First-principles data

Ta5ZnGe2 (I4/mcm)
functional: r2SCAN
density: 14.01 g/cm^3
decomposition energy (negative if stable): 28 meV/atom
cohesive energy E_c: 6.43 eV atom⁻¹
D(E_F): 0.40 per eV per atom

AgMnSe2 (I-42d)
functional: r2SCAN
density: 5.33 g/cm^3
decomposition energy (negative if stable): 66 meV/atom
cohesive energy E_c: 3.26 eV atom⁻¹
D(E_F): 0.41 per eV per atom